The (100) surface of TiFeSb$_{4}$ (titanium iron antimonide) (I422, No. 97) (13.3 Å film) was studied in DFT (PBE), where its net magnetization equals 0.36 Bohr magnetons per atom.
The (11-20) surface of L11 CoPt (9.3 Å film) was studied in DFT (PBEsol), where its net magnetization equals 1.12 Bohr magnetons per atom.